[PBEsol] RhSn (P63/mmc): DOS near EF (about ±0.2 eV) = 0.378 states/eV per atom, mean Fermi velocity ⟨vF⟩ = 7.910 10⁵ m/s